Computed values

Crystal; Case; Method; Remark; Core-level In 3d binding-energy shift (relative to its element's mean in the defect-free film) [eV]
InGaZnO4 (amorphous, low density, 5.24 g/cm³); "In atom (with a share of the trapped electrons; neighbours O at 2.16, 2.21, 2.29 and 2.62 Å; nearest metal Zn at 3.09 Å; 3.19 Å from the defect) at an O vacancy holding one H (charge -1; as H on metal; the missing O was bonded to 1 In, 1 Ga and 1 Zn; nearest metals Ga at 1.7 Å, Zn at 1.9 Å, Zn at 2.9 Å, In at 3.2 Å and In at 3.6 Å)"; r²SCAN ΔSCF; "not checked against measurements; a learned potential made the glass; it may ionize in a larger cell; metals trap two of the electrons, and in HSE06 such forms are almost never as stable as charge +1; without the cell's charged background, about 0.2 eV higher per unit of positive charge"; -1.25
amorphous form of In2O3; "In atom (neighbours O at 2.11, 2.15, 2.21, 2.25 and 2.31 Å; H at 1.90 Å; nearest metal In at 3.18 Å; 1.9 Å from the defect) at interstitial H (charge -1; as H on metal; nearest metals In at 1.9 Å, In at 2.0 Å, In at 2.8 Å, In at 2.8 Å and In at 3.1 Å)"; LAK ΔSCF on r²SCAN geometries; "not checked against measurements; a learned potential made the glass; usually not the lowest form at this charge; includes a lasting rearrangement of the glass; without the cell's charged background, about 0.2 eV higher per unit of positive charge"; -0.16